According to HSE06 hybrid DFT, SnCd2Pb2S5 (No. 107) (biaxial ε∥ = +0.5%, (110) plane) has a calculated band gap of 0.69 eV.

According to DFT (PBEsol), GaAl2PAs2 (Imm2) (-3% biaxial strain in the (100) plane) has a static permittivity of 11.9.

At the HSE06 hybrid DFT level, CsInHgSe2 (Cmme) (remark: doubtful: the gap is so narrow that the bands may be crossed or inverted) shows a calculated smallest direct gap of 0.136 eV.

According to r2SCAN meta-GGA, Bi2TiSb (No. 36) (in the HfBi2Sb lattice) has a bulk modulus of 49 GPa.

At the rVV10 level, Sn4Ga3AlSe4 (No. 6) (in the AlGa3Sn4Te4 lattice) shows a density of states within about 0.4 eV of the Fermi level of 0.240 states/eV per atom.

At the PBEsol+D3(BJ) level, PbCdCs2O4 (No. 2) (remark: doubtful: it includes the strain energy of another functional's geometry) shows an energy relative to the P2/m order of -6.103 meV/atom.

At the DFT (PBEsol) level, RhNiTe (No. 216) (remark: doubtful) shows an energy of formation of -0.01 eV per atom.

According to DFT (PBEsol), Al2GaIn3As6 (No. 8) has a hole mass (harmonic mean over directions) of 0.078 m_e, a shear modulus (Hill average) of 32.88 GPa, a Young's modulus (Hill average) of 84.21 GPa, a median energy of the optical transitions of 3.437 eV and a Poisson's ratio (Hill average) of 0.280.

At the DFT (PBEsol) level, Ir4Fe3 (No. 139) (remark: doubtful) shows a net moment of 0.93 μB per atom.

According to SOGGA, Pb6GeSi5 (P3m1) (on the lattice of Sn6GeSi5) has a density of states within about 0.4 eV of the Fermi level of 0.260 states/eV per atom.

At the HSE06 hybrid DFT level, HfFe4Al8 (I4/mmm) (at 10 GPa) shows a density of states within about 0.4 eV of the Fermi level of 0.291 states/eV per atom, a spin polarisation near the Fermi level of -7.83 % and a largest spin moment on one atom of 2.220 μB.

At the r2SCAN meta-GGA level, Ga3Ni2Y2 (No. 12) shows a volume of 17.5 Å³ per atom.

At the r²SCAN-L level, HfCdMg3O6 (No. 160) (remark: doubtful: it includes the strain energy of another functional's geometry) shows an energy of formation of -2.41 eV per atom.

At the rev-vdW-DF2 level, TeOI2 (Pmmn) shows a mean electron mass of 0.36 electron masses.

According to RPA@r²SCAN, TiScN2 (No. 123) has an energy of formation of -1.89 eV per atom.

At the HSE06 hybrid DFT level, AgLi2F3 (No. 164) (pressurized to 4.5 GPa) (remark: doubtful: two programs disagree under PBEsol) shows a mean electron mass of 1.17 electron masses.